According to vdW-DF-C09, Sn2Cd3STe4 (C2/m) has a density of states within about 0.2 eV of the Fermi level of 0.159 states/eV per atom. At the DFT-PBEsol level, RhZnCl6 (#148) shows a density of states within about 0.2 eV of the Fermi level of 0.687 states/eV per atom.